| Crystal | Theory | Distance to the nearest W atom (at its lowest site) [Å] | Height above the clean surface's outermost atom (at its lowest site) [Å] | Bader charge (at its lowest site) [e] | Magnitude of its Hirshfeld spin moment (at its lowest site) [μB] |
|---|---|---|---|---|---|
| isolated Pt adatom on W(110) under 3% biaxial compressive strain | r2SCAN+rVV10 | 2.52 | 1.96 | -0.76 | 0.00 |